Relaxed structures from a DFT study of Cr on Ti's site at the coherent twin boundary through the cations on (111) in TiN (Fm-3m)

They can include metastable forms and reference structures, such as a clean host or a free molecule. Learned potentials proposed many of the starting structures, and made any amorphous part.

A guest at one site (CrN126Ti125, net moment 2.2 μB), relaxed in r2SCAN:
252
Lattice="8.9782 0 0 -4.4891 7.7754 0 0 0 34.3876" pbc="T T T"
Cr 1.496 0.864 1.143
Ti 5.985 3.456 1.146
Ti 1.496 6.048 1.148
Ti 4.492 0.864 1.157
Ti 7.479 0.864 1.157
Ti -0.002 3.458 1.157
Ti 2.994 3.458 1.157
Ti -1.495 6.045 1.157
Ti 4.488 6.045 1.157
N 0.02 1.716 2.353
N 2.972 1.716 2.353
N 5.985 1.728 2.368
N -1.497 4.319 2.368
N 1.496 4.319 2.369
N 4.49 4.319 2.368
N -2.993 6.935 2.353
N 0 6.912 2.369
N 2.993 6.912 2.369
Ti 0.004 0.002 3.584
Ti 2.989 0.002 3.584
Ti 1.496 2.588 3.584
Ti 4.509 2.603 3.589
Ti 7.462 2.603 3.589
Ti 0.006 5.187 3.579
Ti 2.987 5.187 3.579
Ti 5.985 5.161 3.589
Ti 1.496 7.769 3.579
N 1.496 0.864 4.821
N 4.487 0.865 4.816
N 7.484 0.865 4.816
N 0 3.453 4.816
N 2.993 3.453 4.816
N 5.985 3.456 4.826
N -1.499 6.049 4.816
N 1.496 6.048 4.823
N 4.491 6.049 4.816
Ti 0.004 1.725 6.04
Ti 2.988 1.725 6.04
Ti 5.985 1.73 6.035
Ti -1.498 4.319 6.035
Ti 1.496 4.321 6.04
Ti 4.491 4.319 6.035
Ti -2.993 6.916 6.04
Ti 0.001 6.911 6.04
Ti 2.992 6.911 6.04
N 2.994 -0.001 7.229
N 5.985 0.001 7.229
N 8.977 -0.001 7.229
N -1.496 2.592 7.227
N 1.496 2.593 7.229
N 4.489 2.592 7.227
N -2.993 5.184 7.227
N -0.001 5.183 7.229
N 2.994 5.183 7.229
Ti 1.496 0.864 8.523
Ti 4.489 0.865 8.524
Ti 7.482 0.865 8.524
Ti -0.001 3.456 8.524
Ti 2.993 3.456 8.524
Ti 5.985 3.456 8.527
Ti -1.497 6.047 8.524
Ti 1.496 6.048 8.525
Ti 4.49 6.047 8.524
N 2.994 0 9.818
N 5.985 0 9.818
N 8.977 0 9.818
N -1.496 2.592 9.818
N 1.496 2.593 9.818
N 4.489 2.592 9.818
N -2.993 5.184 9.818
N 0 5.184 9.818
N 2.992 5.184 9.818
Ti 0 1.728 11.006
Ti 2.993 1.728 11.006
Ti 5.985 1.727 11.006
Ti -1.496 4.32 11.006
Ti 1.496 4.32 11.007
Ti 4.489 4.32 11.006
Ti -2.993 6.912 11.006
Ti 0 6.911 11.007
Ti 2.993 6.911 11.007
N 1.496 0.864 12.227
N 4.489 0.864 12.227
N 7.482 0.864 12.227
N 0 3.456 12.227
N 2.993 3.456 12.227
N 5.985 3.456 12.226
N -1.497 6.047 12.227
N 1.496 6.048 12.228
N 4.489 6.047 12.227
Ti 0 0 13.466
Ti 2.992 0 13.466
Ti 5.985 0 13.466
Ti -1.496 2.592 13.466
Ti 1.496 2.592 13.466
Ti 4.489 2.592 13.466
Ti -2.993 5.183 13.466
Ti 0 5.184 13.466
Ti 2.992 5.184 13.466
N 0 1.728 14.68
N 2.993 1.728 14.68
N 5.985 1.728 14.68
N -1.496 4.32 14.68
N 1.496 4.32 14.681
N 4.489 4.32 14.68
N -2.993 6.912 14.68
N 0 6.911 14.681
N 2.993 6.911 14.681
Ti 1.496 0.864 15.897
Ti 4.489 0.864 15.897
Ti 7.482 0.864 15.897
Ti 0 3.456 15.897
Ti 2.993 3.456 15.897
Ti 5.985 3.456 15.897
Ti -1.496 6.047 15.897
Ti 1.496 6.048 15.897
Ti 4.489 6.047 15.897
N 0 0 17.122
N 2.993 0 17.122
N 5.985 0 17.122
N -1.496 2.592 17.122
N 1.496 2.592 17.122
N 4.489 2.592 17.122
N -2.993 5.184 17.122
N 0 5.184 17.122
N 2.993 5.184 17.122
Ti 0 1.728 18.348
Ti 2.993 1.728 18.348
Ti 5.985 1.728 18.348
Ti -1.496 4.32 18.348
Ti 1.496 4.319 18.347
Ti 4.489 4.32 18.348
Ti -2.993 6.911 18.348
Ti 0 6.912 18.347
Ti 2.993 6.912 18.347
N 1.496 0.864 19.564
N 4.489 0.864 19.564
N 7.482 0.864 19.564
N 0 3.456 19.564
N 2.993 3.456 19.564
N 5.985 3.456 19.564
N -1.496 6.047 19.564
N 1.496 6.048 19.564
N 4.489 6.047 19.564
Ti 0 0 20.779
Ti 2.993 0 20.779
Ti 5.985 0 20.779
Ti -1.496 2.592 20.779
Ti 1.496 2.592 20.779
Ti 4.489 2.592 20.779
Ti -2.993 5.184 20.779
Ti 0 5.183 20.779
Ti 2.993 5.183 20.779
N 0 1.728 22.017
N 2.993 1.728 22.017
N 5.985 1.728 22.017
N -1.496 4.32 22.017
N 1.496 4.319 22.017
N 4.489 4.32 22.017
N -2.993 6.911 22.017
N 0 6.912 22.017
N 2.993 6.912 22.017
Ti 1.496 0.864 23.236
Ti 4.489 0.864 23.238
Ti 7.482 0.864 23.238
Ti 0 3.456 23.238
Ti 2.993 3.456 23.238
Ti 5.985 3.456 23.237
Ti -1.496 6.048 23.238
Ti 1.496 6.048 23.235
Ti 4.489 6.048 23.238
N 0 0 24.427
N 2.993 0 24.427
N 5.985 0 24.427
N -1.496 2.592 24.427
N 1.496 2.592 24.427
N 4.489 2.592 24.427
N -2.993 5.184 24.427
N 0 5.184 24.427
N 2.992 5.184 24.427
Ti 0 1.728 25.721
Ti 2.992 1.728 25.721
Ti 5.985 1.729 25.723
Ti -1.497 4.319 25.723
Ti 1.496 4.321 25.721
Ti 4.49 4.319 25.723
Ti -2.993 6.912 25.721
Ti 0.001 6.911 25.721
Ti 2.992 6.911 25.721
N 0 0 27.016
N 2.993 0 27.016
N 5.985 0.001 27.016
N -1.497 2.592 27.016
N 1.496 2.592 27.016
N 4.49 2.592 27.016
N -2.993 5.183 27.016
N -0.001 5.183 27.016
N 2.993 5.183 27.016
Ti 1.496 0.864 28.212
Ti 4.488 0.865 28.203
Ti 7.483 0.865 28.203
Ti 0 3.454 28.203
Ti 2.993 3.454 28.203
Ti 5.985 3.456 28.21
Ti -1.498 6.048 28.203
Ti 1.496 6.048 28.201
Ti 4.491 6.048 28.203
N -0.001 1.729 29.424
N 2.994 1.729 29.424
N 5.985 1.726 29.425
N -1.495 4.32 29.425
N 1.496 4.32 29.425
N 4.488 4.32 29.425
N -2.993 6.91 29.424
N 0.001 6.911 29.425
N 2.992 6.911 29.425
Ti 0.003 0.001 30.664
Ti 2.99 0.001 30.664
Ti 5.985 0.006 30.667
Ti -1.493 2.59 30.664
Ti 1.496 2.589 30.664
Ti 4.486 2.59 30.664
Ti -2.993 5.187 30.664
Ti -0.005 5.181 30.667
Ti 2.998 5.181 30.667
N 1.496 0.864 31.878
N 4.488 0.862 31.881
N 7.483 0.862 31.881
N 0.002 3.456 31.881
N 2.99 3.456 31.881
N 5.985 3.456 31.875
N -1.495 6.05 31.881
N 1.496 6.048 31.872
N 4.488 6.05 31.881
Ti -0.002 1.729 33.089
Ti 2.995 1.729 33.089
Ti 5.985 1.728 33.096
Ti -1.497 4.319 33.096
Ti 1.496 4.334 33.084
Ti 4.489 4.319 33.096
Ti -2.993 6.909 33.089
Ti 0.012 6.904 33.084
Ti 2.98 6.904 33.084
N 0.019 0.011 34.331
N 2.974 0.011 34.331
N 5.985 -0.001 34.316
N -1.495 2.591 34.317
N 1.496 2.57 34.331
N 4.488 2.591 34.317
N -2.993 5.185 34.317
N 0 5.184 34.316
N 2.992 5.184 34.316
